DFT results

Within DFT-r2SCAN, Zr₂NbPd₉ (space group P4/mmm, #123) is found to have a Zr 4d projected DOS at the Fermi level (states/eV per Zr atom) of 0.49, a Nb 4d projected DOS at the Fermi level (states/eV per Nb atom) of 2.74 and a Pd 4d projected DOS at the Fermi level (states/eV per Pd atom) of 0.16. RhPdPt (space group P3m1, #156) was studied in DFT-r2SCAN, where its Rh 4d projected DOS at the Fermi level (states/eV per Rh atom) equals 1.79, its Pd 4d projected DOS at the Fermi level (states/eV per Pd atom) equals 0.96 and its Pt 5d projected DOS at the Fermi level (states/eV per Pt atom) equals 1.14. Mg₃PdAg₂ (space group P3̄m1, #164) was studied in DFT-r2SCAN, where its Pd 4d projected DOS at the Fermi level (states/eV per Pd atom) equals 0.16 and its Ag 4d projected DOS at the Fermi level (states/eV per Ag atom) equals 0.030. Nb₇Ga₃ (space group C2/m, #12) was studied in DFT-r2SCAN, where its Nb 4d projected DOS at the Fermi level (states/eV per Nb atom) equals 0.74, its Ga 4s projected DOS at the Fermi level (states/eV per Ga atom) equals 0.019 and its Ga 4p projected DOS at the Fermi level (states/eV per Ga atom) equals 0.17. CaAuBi (space group R3m, #160) was studied in r2SCAN+rVV10, where its Ca 3d projected DOS at the Fermi level (states/eV per Ca atom) equals 0.18, its Au 5d projected DOS at the Fermi level (states/eV per Au atom) equals 0.041, its Bi 6s projected DOS at the Fermi level (states/eV per Bi atom) equals 0.006 and its Bi 6p projected DOS at the Fermi level (states/eV per Bi atom) equals 0.24. Within DFT-r2SCAN, AgBi₂PdO₆ (space group R3, #146) is found to have an Ag 4d projected DOS at the Fermi level (states/eV per Ag atom) of 0.22, a Bi 6s projected DOS at the Fermi level (states/eV per Bi atom) of 0.12, a Bi 6p projected DOS at the Fermi level (states/eV per Bi atom) of 0.024, a Pd 4d projected DOS at the Fermi level (states/eV per Pd atom) of 0.19 and an O 2p projected DOS at the Fermi level (states/eV per O atom) of 0.20. Within DFT-r2SCAN, Sc2HfRh3 (space group P4/mmm) is found to have a Sc 3d projected DOS at the Fermi level (states/eV per Sc atom) of 0.47, a Hf 5d projected DOS at the Fermi level (states/eV per Hf atom) of 0.58 and a Rh 4d projected DOS at the Fermi level (states/eV per Rh atom) of 0.57. La₁₁Rh₄Ga₉ (space group Cmmm, #65) was studied in DFT-r2SCAN, where its La 5d projected DOS at the Fermi level (states/eV per La atom) equals 0.67, its La 4f projected DOS at the Fermi level (states/eV per La atom) equals 0.11, its Rh 4d projected DOS at the Fermi level (states/eV per Rh atom) equals 0.36, its Ga 4s projected DOS at the Fermi level (states/eV per Ga atom) equals 0.025 and its Ga 4p projected DOS at the Fermi level (states/eV per Ga atom) equals 0.61. Y₃Au₂Al₇ (space group R3̄m, #166) was studied in DFT-r2SCAN, where its Y 4d projected DOS at the Fermi level (states/eV per Y atom) equals 0.75, its Au 5d projected DOS at the Fermi level (states/eV per Au atom) equals 0.055 and its Al 3p projected DOS at the Fermi level (states/eV per Al atom) equals 0.19. Within DFT-r2SCAN, Ca₂Rh₆B (space group Fm3̄m, #225) is found to have a Ca 3d projected DOS at the Fermi level (states/eV per Ca atom) of 0.19, a Rh 4d projected DOS at the Fermi level (states/eV per Rh atom) of 0.74 and a B 2p projected DOS at the Fermi level (states/eV per B atom) of 0.24. Within DFT-r2SCAN, V3Rh5 (space group Cmmm) is found to have a V 3d projected DOS at the Fermi level (states/eV per V atom) of 0.93 and a Rh 4d projected DOS at the Fermi level (states/eV per Rh atom) of 0.40. Within DFT-r2SCAN, Pd₁₂SnBi₃ (space group P4/mmm, #123) is found to have a Pd 4d projected DOS at the Fermi level (states/eV per Pd atom) of 0.51, a Sn 5s projected DOS at the Fermi level (states/eV per Sn atom) of 0.045, a Sn 5p projected DOS at the Fermi level (states/eV per Sn atom) of 0.37, a Bi 6s projected DOS at the Fermi level (states/eV per Bi atom) of 0.052 and a Bi 6p projected DOS at the Fermi level (states/eV per Bi atom) of 1.01. Within DFT-r2SCAN, PdAg5 (space group Immm) is found to have a Pd 4d projected DOS at the Fermi level (states/eV per Pd atom) of 0.24 and an Ag 4d projected DOS at the Fermi level (states/eV per Ag atom) of 0.038. ordered Ta₀.₈Nb₀.₂Rh (space group P4/mmm, #123) was studied in DFT-r2SCAN, where its Ta 5d projected DOS at the Fermi level (states/eV per Ta atom) equals 0.88, its Nb 4d projected DOS at the Fermi level (states/eV per Nb atom) equals 0.89 and its Rh 4d projected DOS at the Fermi level (states/eV per Rh atom) equals 0.37. Within DFT-r2SCAN, EuNi5As3 (space group Cmcm) is found to have a Eu 5d projected DOS at the Fermi level (states/eV per Eu atom) of 0.38, a Eu 4f projected DOS at the Fermi level (states/eV per Eu atom) of 0.42, a Ni 3d projected DOS at the Fermi level (states/eV per Ni atom) of 0.59, an As 4s projected DOS at the Fermi level (states/eV per As atom) of 0.028 and an As 4p projected DOS at the Fermi level (states/eV per As atom) of 0.31. Co₃Cu₂Ga₈ (space group Cmmm, #65) was studied in DFT-r2SCAN, where its Co 3d projected DOS at the Fermi level (states/eV per Co atom) equals 0.67, its Cu 3d projected DOS at the Fermi level (states/eV per Cu atom) equals 0.093, its Ga 4s projected DOS at the Fermi level (states/eV per Ga atom) equals 0.058 and its Ga 4p projected DOS at the Fermi level (states/eV per Ga atom) equals 0.20.